{"formula": "Ga₇InAs₈", "sg": "Pm, No. 6", "xc": "HSE06@PBE", "theoretical energy band gap [eV]": 0.99}
{"formula": "AlB₃N₄", "sg": "P4̄3m, No. 215", "case": "+3% uniaxial strain along [111]", "xc": "PBEsol+D3(BJ)", "atomic volume [Å³ per atom]": 7.0}
{"formula": "InGa₃Se₃S", "sg": "P3m1, No. 156", "case": "-1% biaxial strain in the (0001) plane", "xc": "PBEsol", "m_h* (harmonic average over directions) [m₀]": 0.245}
{"formula": "Fe2PtPd", "sg": "Pmmm", "xc": "PBEsol", "cell parameter a [Å]": 2.677, "b-axis length [Å]": 3.709, "unit-cell edge length c [Å]": 5.364, "density [g/cc]": 12.88, "average nearest-neighbor distance [Å]": 2.649}